Task: estimate the vdW-DF3-opt2 result for In substituting for Si in SrAg2SiTe4 (I222) (1 in 4) (remark: doubtful: it includes the strain energy of another functional's geometry).
Answer: substitution energy -0.49 eV

Q: What does DFT-PBEsol give for a cadmium-for-gallium substitution in AlGaSc2N4 (Pm) (1 out of 4)?
A: The substitution energy is 3.37 eV.

Task: estimate the hybrid DFT (HSE06) result for a boron-for-silicon substitution in ZnCu2SiS4 (Pmn21) (1 out of 4).
Answer: calculated widest gap near the Fermi level 2.655 eV and calculated gap between filled and empty levels 0.000 eV
In experiments on undoped ZnCu2SiS4 (orthorhombic, wurtzite-derived, Pmn21), the band gap is 3.25 eV.

Q: What does BEEF-vdW give for Al12Ni3CoTa8 (R-3m)?
A: The density of states within about 0.4 eV of the Fermi level is 0.637 states/eV per atom and the energy of mixing from Ta2NiAl3 and Ta2CoAl3 in the R-3m structure is 0.745 meV/atom.

Q: What does PET-MAD-S 1.6 (machine-learned potential) give for Sn2Sc6N (Fm-3m)?
A: The shear modulus (Hill average) is 31.26 GPa, the Young's modulus (Hill average) is 82.24 GPa, the elastic constant C11 is 97.75 GPa, the elastic constant C12 is 62.44 GPa, the elastic constant C44 is 45.82 GPa and the Poisson's ratio (Hill average) is 0.315.

Task: estimate the r2SCAN+SOC result for the (110) surface of L21 InPt2Sc (9.2 Å thick).
Answer: work function 4.15 eV

Q: What does DFT-PBEsol give for a chlorine-for-sulfur substitution (site 3 of 3) in SnZnCu2S4 (Pmn21) (1 out of 16)?
A: The calculated widest gap near the Fermi level is 0.631 eV and the calculated gap between filled and empty levels is 0.000 eV.

Task: estimate the DFT-PBEsol result for the (010) surface of Sn2In2Cu (C2/c) (11.5 Å thick).
Answer: work function 4.04 eV

Q: What does HISS give for a neutral Si vacancy (site 11 of 12) in Si6C (R3m) (42-atom cell)?
A: The density of states within about 0.4 eV of the Fermi level is 0.085 states/eV per atom.

Q: What does mBEEF give for a neutral native molybdenum interstitial in MoK2O3S (C2/m) (28-atom cell, chemical potentials of the pure elements) (remark: doubtful: it includes the strain energy of another functional's geometry)?
A: The formation energy is 4.06 eV.

Task: estimate the HSE12 result for the (10-11) surface of GaGeSb (R-3m) (14.5 Å film).
Answer: work function 4.64 eV

Q: What does PBEsol+D3(BJ) give for the (110) surface of PbBrI (Pnma) (10.0 Å thick)?
A: The electron affinity is 3.25 eV.

Task: estimate the DFT-PBEsol result for Co4Ag5Cu3 (P3m1).
Answer: bulk modulus 154 GPa

Q: What does DFT-PBEsol give for W3VTa2 (P4/mmm)?
A: The lowest optical phonon at the zone centre (negative if imaginary) is 65.95 cm⁻¹.

Q: What does DFT-PBEsol give for a gallium-for-aluminum substitution (site 4 of 4) in Al9Ag2Ti (P4/mmm) (doped with 5.56% gallium)?
A: The density of states within about 0.4 eV of the Fermi level is 0.404 states/eV per atom.

Q: What does DFT (r2SCAN) give for a beryllium-for-cobalt substitution in full-Heusler Co2MnSi (1 out of 16)?
A: The substitution energy is 1.04 eV.

Q: What does r2SCAN+D3(BJ) give for the (101) surface of La6Sn3O2 (I4/mmm) (4.8 Å film)?
A: The surface energy is 0.90 J/m2.

Task: estimate the DFT-PBEsol result for neutral lithium at an interstitial site in CdAg3RbC6N6 (P312) (34-atom cell, chemical potentials of the pure elements).
Answer: formation energy -0.29 eV

Q: What does DFT (r2SCAN) give for AgRhPd (P2/m)?
A: The density of states within about 0.4 eV of the Fermi level is 1.228 states/eV per atom.

Task: estimate the SCAN+rVV10 result for the (100) surface of PtSbSe (Pmn21) (10.2 Å film) (remark: doubtful: it includes the strain energy of another functional's geometry).
Answer: surface energy 0.87 J/m2

Q: What does optB86b-vdW give for a 2D form of CdBr2 (R-3m) (layer count 2)?
A: The electron affinity is 4.35 eV.

Task: estimate the DFT (r2SCAN) result for an iron-for-molybdenum substitution (next to 4 Se and 2 Te) in MoTaSe3Te (Pmm2) (doped with 25% iron).
Answer: density of states within about 0.4 eV of the Fermi level 0.468 states/eV per atom

Task: estimate the SCAN result for SrPd3Ga (P4/nmm).
Answer: density of states within about 0.4 eV of the Fermi level 0.344 states/eV per atom

Task: estimate the DFT (r2SCAN) result for a neutral tin vacancy in SnAg2RaS4 (I222) (calculated in a cell of 32 atoms) (remark: doubtful: the moment doesn't fit the electron count, so bands are partly filled on this k-mesh).
Answer: net spin moment of the cell 2.684 μB and largest spin moment on one atom 0.385 μB